{"compound": "Bi2InSbTe6", "system": "sheet", "method": "r2SCAN", "remark": "doubtful", "electron affinity [eV]": 4.53}
{"compound": "Mo4SSe7", "space_group": "Pm", "method": "rVV10", "computed smallest direct gap [eV]": 1.032}
{"compound": "TiTaRu₂", "space_group": "#123", "method": "PBEsol", "density of states within about 0.2 eV of the Fermi level [states/eV per atom]": 0.777, "mean Fermi velocity [10⁵ m/s]": 3.150}
{"compound": "ordered PdCuIn₀.₅Ga₀.₅", "space_group": "#187", "system": "on the lattice of Ni2Cu2InGa", "method": "PBE", "density of states at the Fermi level [states/eV per atom]": 0.320}